First-principles data

crystal & symmetry & case & method & remark & result \\
\hline
amorphous Si3N4 with 4.3 NH2 and 4.3 NH per nm², carrying the product of N-H* + Mo(NtBu)2(NMe2)2 → N-Mo(NtBu)2(NMe2)* + HNMe2 & - & reaction Mo(NtBu)2(NMe2)* + H2 → MoH(NtBu)2* + HNMe2, 2.33 nm² cell, gas at 10 Pa & transition-state theory on HSE06-D3(BJ)//r2SCAN+rVV10 & not checked against measurements; its edge-sharing tetrahedra may be unusually reactive; one patch of a glass that a learned potential made; the adsorbed and transition states count from slightly different forms of the surface; the reference surface relaxed to a lower form; the slab has a lower form & Arrhenius activation energy at 250 °C, relative to the adsorbed state 1.35 eV; common logarithm of the forward reaction rate coefficient (per second, from the adsorbed state) at 250 °C -2.9 \\
alpha-quartz silica & P3$_2$21 & B-on-Si substitution next to a C-on-O substitution, charge -1, spin 1, about C1 symmetry, nucleus: Si with 3 O at 1.63 to 1.64 Å and 1 C at 1.78 Å, 1.78 Å from the atom with the most spin & PBEsol on HSE06 geometries & the isotropic part lacks core polarization & Si-29 contact hyperfine constant 22.9 MHz; b(²⁹Si) (A∥ = a + 2b) 2.58 MHz \\
θ-aluminum oxide & - & Al vacancy, minimum-energy configuration at every charge state & HSE06 & the supercell may bias an open shell's anisotropy; not checked against measurements & (-1/-2) charge transition level above the VBM at -1.5% hydrostatic volume change 1.871 eV; (-1/-2) charge transition level above the VBM at +1.5% hydrostatic volume change 1.832 eV; (-1/-2) charge transition level above the VBM at -2% biaxial strain in the (001) plane 1.739 eV; (-1/-2) charge transition level above the VBM at +2% biaxial strain in the (001) plane 1.878 eV; (-1/-2) charge transition level above the VBM at -1% strain under uniaxial stress along [100] 1.901 eV; (-1/-2) charge transition level above the VBM at +1% strain under uniaxial stress along [100] 1.796 eV \\
SiF$_2$I + Br channel of gas-phase SiF$_2$BrI dissociation & - & - & B2GP-PLYP-D3(BJ)//ωB97X-D3(BJ) & not checked against measurements & bond dissociation energy at 0 K 3.95 eV \\
S at the Σ5 (001) twist grain boundary in bcc Mo & - & one solute per 0.99 nm² of boundary area & r2SCAN & not checked against measurements & E(solute at its as-cleaved free-surface site) − E(solute on a substitutional site in bulk Mo) -5.01 eV \\
reaction Ta(N(CH3)2)2(NH)* → Ta(N(CH3)2)(NH)* + N(CH3)2* on N-terminated ε-TaN(10-11) & - & - & harmonic transition-state theory on rev-vdW-DF2 & this method missed its lab check on barriers & log10 of the rate constant of the forward reaction in s⁻¹ at 200 °C 1.4; log10 of the rate constant of the forward reaction in s⁻¹ at 300 °C 3.5; log10 of the rate constant of the forward reaction in s⁻¹ at 400 °C 4.9; log10 of the reverse rate constant in s⁻¹ at 300 °C, per site at unit coverages 6.6 \\
InGaZnO$_4$ with an amorphous structure & - & O atom (bonded to 2 In and 1 Ga; 2.90 Å from the defect) at an O vacancy holding one H (charge +1; as H on metal; the missing O was bonded to 1 In, 2 Ga and 1 Zn; nearest metals Ga at 1.8 Å, Zn at 2.1 Å, In at 2.3 Å, Ga at 2.3 Å and Ga at 3.4 Å) & LAK on r2SCAN geometries & such values missed their lab check; a learned potential made the glass & ¹⁷O QCC (C_Q) 4.29 MHz \\
amorphous HfO2 with 6.7 F per nm² & - & ligand transfer F* + NbCl5 → Cl* + NbFCl4, which hands Cl to a top Hf atom (originally bonded to 5 F and 1 O), 1.19 nm² cell & r2SCAN+rVV10 & one patch of a glass that a learned potential made; the ligand ends on another atom; the surface is metastable, as it has a lower form & ΔZPE of reaction (separated reactants → separated products) 0.00 eV \\
amorphous In-Ga-Zn oxide (In:Ga:Zn = 1:1:4) & - & In atom (with a share of the trapped electrons; neighbours O at 2.08, 2.11 and 2.12 Å; nearest metal In at 2.76 Å; 3.77 Å from the defect) at interstitial H (charge -1; as a hydroxyl; nearest metals Zn at 2.4 Å, Zn at 2.4 Å, Ga at 3.1 Å, In at 3.4 Å and Ga at 3.4 Å) & LAK on r2SCAN geometries & such values missed their lab check, which had only other elements; a learned potential made the glass; metals trap two of the electrons, and in HSE06 such forms are almost never as stable as charge +1 & indium-115 quadrupolar coupling C_Q -208 MHz; electric-field-gradient (EFG) asymmetry η 0.66 \\
splitting of chemisorbed SiCl$_2$I into adsorbed SiClI and a chlorine adatom on Si-terminated Mo$_3$Si(110) & - & - & rev-vdW-DF2 & not checked against measurements & energy of reaction with all species adsorbed separately 0.13 eV \\
monoclinic zirconium dioxide & - & interstitial F, total magnetic moment 1 μB for q = 0 and 0 μB for q = -1, metastable configuration at q = -1 & DD-r2SCAN & such values missed their lab check & Franck–Condon energy E$_{FC}$ in final charge state 0, from the ground-state geometry of initial charge state -1 1.59 eV; Huang–Rhys S of the final charge state 0 after a vertical transition at the geometry of charge state -1 45; ħΩ (charge 0, 0/-1 configuration coordinate) 31 meV; Franck–Condon energy E$_{FC}$ in final charge state -1, from the ground-state geometry of initial charge state 0 1.87 eV; Huang–Rhys S of the final charge state -1 after a vertical transition at the geometry of charge state 0 49; ħΩ (charge -1, 0/-1 configuration coordinate) 35 meV \\
aqueous cleavage of the Si-F bond of Si(OH)3-F by HO2⁻ (keeping its O-O bond) & - & associative pathway, 3 additional explicit waters, etchant concentration 1 mol/L & DLPNO-CCSD(T)/CBS//B3LYP-D4 plus ωB97M-V/SMD solvation & this method missed its lab check & Gibbs free energy of the reactant complex relative to the separated reactants at 25 °C -20.0 kJ/mol; Gibbs free energy change at 25 °C from the separated reactants to transition state 1 (Si-O bond-forming step) 13.0 kJ/mol; free energy of the adduct intermediate relative to the isolated reactants at 25 °C -20.3 kJ/mol; ΔG‡(TS2) with respect to the separated reactants for Si–F bond scission at 25 °C 12.2 kJ/mol; relative Gibbs energy of the post-reaction complex (25 °C, separated reactants as zero) -11.6 kJ/mol \\
C at the coincidence interface of Ir(111) with Ta-terminated WC-type TaN(0001) & - & one solute atom per 1.02 nm², matched at 16:13 surface cells, rotated by 13.9°, TaN strained by 2.7% and 2.7% & PBEsol & not checked against measurements; an idealized interface, with no sites tried inside the TaN & minimum segregation energy over all sites, relative to an interstitial site in bulk Ir (negative if bound) -2.10 eV \\
CH3C(CH2)C(CH3)CH3 adsorbed on Ru(10-11) & - & - & rev-vdW-DF2 & - & q$_{ads}$ (Bader) -0.34 e; ΔΦ upon adsorption (1 adsorbate per 0.93 nm²) -1.01 eV; highest harmonic vibrational frequency of the adsorbate 3027 cm-1 \\
CuAl$_2$ (copper dialuminide) & I4/mcm & F-O pair (interstitial F and interstitial O), θ phase, 96-atom host supercell & PBEsol on rescaled r2SCAN geometries & not checked against measurements & binding energy of the lowest-energy configuration found (positive = attractive) 0.288 eV \\
gaseous In(hfac) & - & name: (hexafluoroacetylacetonato)indium & ωB97M-V//ωB97X-D3(BJ) & not checked against measurements & vertical ionization energy 9.61 eV; adiabatic ionization potential 8.90 eV; vertical electron affinity (VEA) 0.96 eV; EA_ad 1.57 eV; VDE of the anion 2.10 eV \\
gas-phase reaction Sc(NHMe)3 → Sc(NHMe)2 + NHMe & - & - & ωB97M(2)//PBE0-D3(BJ) & not checked against measurements & ΔH$_{diss}$(298 K) of the bond 384.8 kJ/mol \\
HfSi(210) surface step from NH$_3$* + Cl* to NH$_2$* + HCl* (reaction on the Si-terminated slab, bulk cell b < c < a) & - & - & harmonic transition-state theory on r2SCAN+rVV10//rev-vdW-DF2 & the same calculation in rev-vdW-DF2 missed its lab check on barriers; freeing the products takes more than this barrier; a reactant or product has no intact minimum & log10(k$_f$/s⁻¹) at 200 °C, per site at unit coverages -8.2; log10(k$_f$/s⁻¹) at 300 °C, per site at unit coverages -4.4; log10(k$_f$/s⁻¹) at 400 °C, per site at unit coverages -1.6 \\
gas-phase dissociation MoCp2Cl → MoCpCl + Cp & - & - & ωB97M-V//ωB97X-D3(BJ) & not checked against measurements & bond dissociation energy at 0 K 3.62 eV \\
wurtzite GaN & P63mc & Cu on Ga's site, net spin 1 μB at charge -1 and 0 μB at charge -2 & DD-r2SCAN & such values missed their lab check & vertical defect-to-conduction-band transition energy, initial charge -2 0.97 eV; photon energy of vertical emission on hole capture at charge -2, if radiative 2.72 eV \\
interfacial Ta in the Mo(110)/N-TaN(0001) coincidence interface (N-terminated TaN, WC structure type) & - & 1 solute per 1.05 nm², 15:14 surface unit cell match, twist angle 0.4°, TaN strain 1.4% and -0.7% & RPBE & not checked against measurements; an idealized interface, with no sites tried inside the TaN & impurity segregation energy from substitutional solution in bulk molybdenum, energetically most favourable site (negative if bound) -0.53 eV \\
gas-phase reaction BiEt3 + NH3 → BiEt2(NH2) + C2H6 & - & - & r2SCAN-D4//PBE0-D3(BJ) & not checked against measurements & ΔH(298 K) of reaction -12.8 kJ/mol \\
fluorite-type CoSi$_2$(111) (Si termination) annealed after random deposition of 4.1 oxygen atoms per nm² & - & mean over 2 realizations, cleaved with the outermost layer 0.77 Å above the underlying (Co) layer, in-plane cell area 147 Å² & PBEsol + Boltzmann transport & the same calculation in r2SCAN missed its lab check on pure metals & drift-momentum loss fraction 1 − p on electron scattering (specular = 0) 0.803; one surface's contribution to (ρ − ρ$_0$)d in a thick film 14.92 μΩ cm nm \\
2H-aluminum nitride & - & Sc-on-Al substitution next to interstitial H, charge +1, Cs symmetry, local vibrational mode: the highest of 3, mainly a stretch of N-H & r2SCAN & - & 1D anharmonic fundamental frequency along this mode 3095 cm-1; anharmonic wavenumber of the first overtone 6011 cm-1; anharmonic v = 0 → 1 transition wavenumber on deuteration (H → D) 2295 cm-1; anharmonic H/D frequency ratio 1.349; percentage change in wavenumber from harmonic to anharmonic -5.3 % \\